With DFT (PBEsol), we obtain for Ba<sub>4</sub>SnGe<sub>3</sub>O<sub>12</sub> in No. 1 (-1% equibiaxial strain in (001)) an average volume per atom of 16.8 Å³/atom. Calculations on AsSeF in No. 186 with WC yield an incompressibility of 34 GPa. Calculations on Ba<sub>2</sub>In<sub>7</sub>Sn in No. 115 with PET-OMat-S (machine-learned potential) yield an incompressibility of 34 GPa. With DFT (r2SCAN), we obtain for LaCuGe in No. 194 an electronic density of states near the Fermi level (within about 0.2 eV) of 0.303 states/eV per atom. With GW (G₀W₀@PBE), we obtain for face-centered cubic lithium an electronic density of states near the Fermi level (within about 0.2 eV) of 0.511 states/eV per atom and an average v<sub>F</sub> of 7.734 10⁵ m/s. Calculations on Mg2AgO6I in R3 (R3 order with 25% unlike pairs) with DFT (r2SCAN) yield an energy per atom referenced to the R3-ordered phase with 100% unlike pairs of 41.27 meV/atom. Calculations on K<sub>3</sub>AsP<sub>2</sub> in No. 15 (uniaxial strain ε = +1.6% along [100]) with DFT (LDA) yield an average volume per atom of 30.1 Å³/atom. With DFT (r2SCAN), we obtain for alpha-tantalum hemicarbide in No. 164 (+1.12% shear deformation between [1-100] and [0001]) an E(ε) − E(0) of 0.779 meV/atom and a stress in shear of 1.520 GPa. Calculations on W<sub>4</sub>Cr<sub>3</sub> in No. 166 with hybrid DFT (HSE06) (remark: doubtful: it includes the strain energy of another functional's geometry) yield an E<sub>form</sub> of 0.58 eV atom⁻¹. Calculations on Y5TiZn6 in Immm with DFT (PBEsol) yield a calculated E<sub>g</sub> of 0.00 eV. With hybrid DFT (HSE06), we obtain for In<sub>4</sub>B<sub>2</sub>Sb<sub>3</sub>As<sub>3</sub> in No. 115 an electronic density of states near the Fermi level (within about 0.4 eV) of 0.090 states/eV per atom. Calculations on fcc ruthenium (-0.5% equibiaxial strain in (111)) with MACE-MPA-0 (machine-learned potential) yield an E(ε) − E(0) of 1.717 meV/atom and a direction-averaged in-plane stress σ<sub>ip</sub> (positive for tension) of -3.965 GPa. Calculations on Ga<sub>3</sub>BP<sub>4</sub> in No. 121 (I-42m configuration) with DFT (r2SCAN) yield a density of 4.019 g/cm³, an average nearest-neighbour interatomic distance of 2.148 Å, a unit-cell parameter a of 5.227 Å and a c-axis length of 20.80 Å. Calculations on Li<sub>4</sub>CoN<sub>2</sub> in No. 71 with DFT (r2SCAN) yield a magnetic moment per atom of 0.43 μB/atom. Calculations on MgCd<sub>2</sub>Zn<sub>3</sub>S<sub>6</sub> in No. 156 (-1% equibiaxial strain in (11-20)) with DFT (PBEsol) yield a m<sub>e</sub>* of 0.16 m_0. Calculations on SnV3S5Te3 in P3m1 with PBEsol+DMFT yield a calculated E<sub>g</sub> of 0.00 eV.